[HSE06 on r2SCAN geometries] amorphous gallium-zinc oxide (5:1 Ga:Zn), Ga atom (bonded to 4 O; 3.86 Å from the defect) at interstitial H (charge +1; as a hydroxyl; nearest metals Ga at 2.3 Å, Ga at 2.4 Å, Ga at 2.5 Å, Ga at 2.6 Å and Ga at 3.4 Å) (remark: such values missed their lab check; a learned potential made the glass; includes a lasting rearrangement of the glass): C_Q(⁷¹Ga) = 22.3 MHz
[HSE06 on r2SCAN geometries] amorphous indium-gallium oxide (1:5 In:Ga), Ga atom (bonded to 4 O; 3.78 Å from the defect) at an O vacancy holding one H (charge -1; as H on metal; the missing O was bonded to 1 In and 2 Ga; nearest metals Ga at 1.6 Å, In at 1.7 Å, Ga at 2.2 Å, Ga at 3.3 Å and In at 3.4 Å) (remark: such values missed their lab check; a learned potential made the glass; metals trap two of the electrons, and in HSE06 such forms are almost never as stable as charge +1; includes a lasting rearrangement of the glass): C_Q(⁷¹Ga) = -20.6 MHz